Al2 Be8 Co1 Ir1 (P-4m2) | TASK | effective mass of electrons 0.36 mₑ
Ca3 Ga3 O14 Sb1 Si2 (P321), +3% biaxial strain in the (0001) plane | GGA-PBEsol | average volume per atom 13 Å³ per atom
In2GeS5 (P1) | PET-MAD-S 1.6 (machine-learned potential) | lowest zone-centre optic mode frequency (negative when imaginary) 43.33 1/cm
Ge2 Nb1 V2 Zr1 (P4mm) | GGA-PBEsol | theoretical bandgap 0.0 eV